When [IrCl₆]2− in water (spin-1/2 octahedral complex) is calculated with B3LYP-D4/C-PCM with no outer waters, the largest harmonic wavenumber is 323 cm-1.